First-principles data

When a (100)-oriented tetragonal ordered Cd₀.₂Hg₀.₈S₀.₄Se₀.₆ surface (space group I4̄m2, no. 119) (6.4 Å film) is calculated with DFT (LDA), the conduction band minimum below the vacuum level is 4.63 eV. When a (010)-oriented rhombohedral ordered Mg₀.₂Hg₀.₈Te surface (space group R3m, no. 160) (4.6 Å film) is calculated with hybrid DFT (HSE06), the conduction band minimum below the vacuum level is 3.41 eV.